Simulation summary

| formula | space group | functional | E_form [eV atom⁻¹] | lab value |
|---|---|---|---|---|
| GeHf₂S₄Te | P3m1 | HSE | -1.30 | - |
| ZnV7O17 | C2 | r2SCAN+U | -2.31 | - |
| MnAl | Pmma | r²SCAN | -0.29 | MnAl (phase not stated): formation enthalpy -43.4 kJ/mol |
| Cu₃O₄ | C2/m | r2SCAN+U+rVV10 | -0.57 | - |
| AlF₆Rh | R3̄ | r²SCAN | -2.80 | - |
| Hf₅Si₃ | P6₃/mcm | r²SCAN | -0.79 | formation enthalpy -559 kJ/mol (298 K) |
| Cs3Ta18W12Sn2Sb4 | C2/m | r2SCAN+rVV10 | -0.13 | - |
| Au₂B₂CaNaPt₆ | P6/mmm | r²SCAN | -0.59 | - |
| Br₃CsGe | Cmc2₁ | HSE06+D3 | -1.23 | - |
| Ni2ZrSb | Pnma | r²SCAN | -0.41 | - |
| Au3GaAl8 | I4/mmm | r²SCAN | -0.37 | - |
| Be₁₇Ta₂ | R3̄m | r²SCAN | -0.20 | - |